Crystal & Space group & System & Functional & Remark & Result \\
\hline
Ir2Sc3Mg & - & thin film exposing the (110) face, around 9 Å in thickness, indices relative to the ordered structure's axes & vdW-DF3-opt2 & - & WF 3.89 eV \\
ordered In0.5Al0.25Ga0.25S0.75Se0.25 & - & 2D sheet & PBEsol & doubtful & hole effective mass (harmonic mean over directions) 4.452 mₑ \\
ZrBrCl & P21/m & 2D sheet, 2 ML & mBEEF & doubtful & electron effective mass 0.59 mₑ \\
Hf2Zn & I4/mmm & - & r2SCAN+SOC & - & average DOS within approximately ±0.4 eV of the Fermi level 0.636 states/eV per atom \\
Fe3Mg2P & R-3m & - & PET-OMat-S (machine-learned potential) & not the ground state & heat of formation -0.21 eV/atom \\
Al6PtRh5 & Cmmm & neutral Al vacancy (next to 6 Al, 2 Pt and 6 Rh), 36-atom supercell, elemental reference states & HSE06 & doubtful: it includes the strain energy of another functional's geometry & E_f 2.37 eV \\
HfSc2MgN4 & P2/m & neutral Mg vacancy, 32-atom supercell, elemental reference states & SevenNet-l3i5 (machine-learned potential) & - & E_f 4.72 eV \\
(010)-oriented BiTlRbCs surface & Imm2 & film thickness 9.4 Å & PBEsol & - & surface formation energy 0.23 J/m² \\
InAlS2 & Ima2 & (010) surface, 9.0 Å film & HSE06 & - & conduction band minimum below the vacuum level 2.84 eV \\
Bi5S8 & F-43m & - & HISS & doubtful: the cell's symmetry or starting geometry may have kept it from a lower structure & average DOS within approximately ±0.4 eV of the Fermi level 0.209 states/eV per atom \\
Ta3Pd & Cmmm & (100) surface, 6.9 Å film & mBEEF & - & average DOS within approximately ±0.2 eV of the Fermi level 1.219 states/eV per atom \\
Ti3CrN4 & Pmmm & neutral H interstitial, 32-atom cell & HSE06 & doubtful & total spin magnetic moment of the cell 7.022 μ_B \\
LaPd2GaGe & P4/nmm & - & r2SCAN & - & a 4.347 Å; lattice constant c 10.31 Å \\
PtSnHfS6 & - & Sb substituting for Pt in a sheet, site fraction 1/4 & PBEsol & doubtful & WF 5.71 eV \\
ScK2CsP2O8 & P-3m1 & Sr substituting for K, site fraction 1/4 & MVS & doubtful & total spin magnetic moment of the cell 1 μ_B \\
(11-20)-oriented AlGeP surface & P3m1 & film thickness 9.8 Å & PBEsol & - & surface formation energy 1.01 J/m² \\